Simulation summary

AgCl$_{5}$K$_{4}$ (space group R-3m, no. 166) | optPBE-vdW | cell volume per atom: 29.2 Å3/atom
MoS$_{3}$Sn$_{2}$Te$_{3}$ (space group P3m1, no. 156) | rVV10 | average DOS within approximately ±0.2 eV of the Fermi level: 0.568 states/eV per atom | VRH shear modulus G: 12.54 GPa | Hill-averaged Young's modulus: 33.66 GPa | single-crystal elastic constant C11: 70.94 GPa | single-crystal elastic constant C12: 36.19 GPa | single-crystal elastic constant C13: 19.76 GPa
HILu (space group R-3m, no. 166) | r2SCAN+D3(BJ) (remark: without LO-TO splitting) | ω$_{max}$(Γ): 1190 1/cm
Cd$_{2}$P$_{3}$SbSn$_{2}$ (space group C2, no. 5) | DFT (LDA) | cell volume per atom: 26.3 Å3/atom